| Crystal | Theory | Remark | ΔE (vs. Cmmm phase) [meV/atom] |
|---|---|---|---|
| L12-ordered CuPt₃ | HSE | doubtful: it includes the strain energy of another functional's geometry | 12.93 |
| B2 MoW | LDA (VWN) | doubtful: it includes the strain energy of another functional's geometry | -10.91 |